DFT results

[GGA-PBEsol] trigonal AlBN2 in P3m1, under 2 GPa pressure: lowest zone-centre optic mode frequency (negative when imaginary) = 301.3 cm^-1, one-third of the trace of the high-frequency dielectric tensor = 4.930
[SevenNet-l3i5 (machine-learned potential)] rhombohedral ScLuBiAlO6 in R3, using the ScGaBiAlO6 cell parameters: lowest zone-centre optic mode frequency (negative when imaginary) = 102.4 cm^-1
[GGA-PBEsol] monoclinic NaOH in P2_1/m, uniaxial strain ε = +1.5% along [010]: lowest zone-centre optic mode frequency (negative when imaginary) = -343.9 cm^-1
[SevenNet-l3i5 (machine-learned potential)] rutile TiO2: lowest zone-centre optic mode frequency (negative when imaginary) = -135.0 cm^-1